Simulation summary

Formula & Space group & Method & Density [g/cm³] & Decomposition energy ΔE$_{d}$ (compound minus competing phases) [meV atom⁻¹] & Atomization energy per atom [eV per atom] & DOS at E$_{F}$ [per eV per atom] \\
\hline
orthorhombic Al$_{2}$Fe$_{3}$Th & Cmmm & r²SCAN & 7.58 & 27 & 4.75 & 0.71 \\